Simulation summary

## Na2MnSnSe4 [I-4]
r²SCAN results
largest local magnetic moment (spin contribution): 4.403 μB

## V2Al3 [P4132], (001) surface, 6.6 Å film
PBEsol results
density of electronic states g(E) within roughly 0.2 eV on either side of the Fermi level: 0.928 states/eV per atom

## In4Au6PdCu5 [Fmmm, #69]
PBEsol results
ΔE_f: -0.1 eV per atom

## Pd3Ti2ZrGeSi2 [Cm, #8]
SevenNet-l3i5 (machine-learned potential) results
bulk modulus B_0: 136 GPa

## Zn2NiSc3(110) [P4/mmm, #123], thickness t = 9.1 Å
LDA results
remark: doubtful: it includes the strain energy of another functional's geometry
surface energy per unit area: 1.7 J m⁻²

## Ru4Zr3Mg [C2/m, #12]
PBEsol results
cell volume per atom: 16 Å³/atom

## AuCu2Sn3 [P-3m1]
PBEsol results
ΔE_f: -0.1 eV per atom

## CoKCl3(10-10) [P63/mmc, #194], thickness t = 11.8 Å
SCAN+rVV10 results
VBM depth below vacuum: 5.8 eV

## W7TaNb [Fmm2, #42]
PBEsol results
cell volume per atom: 16 Å³/atom

## silver aluminate (AgAlO2) [I-42d, #122], (110) facet, thickness t = 8.7 Å
BLYP results
electron affinity (EA): 4.5 eV

## Co3Fe2Mn(101) [P4/mmm, #123], thickness t = 10.7 Å
HSE06 results
remark: doubtful: it includes the strain energy of another functional's geometry
surface energy per unit area: 2.2 J m⁻²

## ZIS (ZnIn2S4) [R3m, #160], sheet, 1-layer-thick film
MACE-MPA-0+D3(BJ) (machine-learned potential) results
cleavage energy E_cl: 0.5 J m⁻²

## La3In2Ga [P-3m1]
HSE06 results
density of electronic states g(E) within roughly 0.2 eV on either side of the Fermi level: 0.337 states/eV per atom

## PtCeBa2O6 [Fm-3m, #225], neutral vacancy on the O sublattice, 40-atom supercell, referenced to the pure elements
SevenNet-l3i5+D3(BJ) (machine-learned potential) results
ΔE_f: 3.0 eV

## Ni3AgAl4 [P4/mmm], Co substituting for Ni (site 1 of 2), 1 in 12
r²SCAN results
density of electronic states g(E) within roughly 0.4 eV on either side of the Fermi level: 0.384 states/eV per atom

## TaMo3C2N2 [P-6m2], (11-20) surface, 5.8 Å film
r2SCAN+SOC results
density of electronic states g(E) within roughly 0.2 eV on either side of the Fermi level: 0.601 states/eV per atom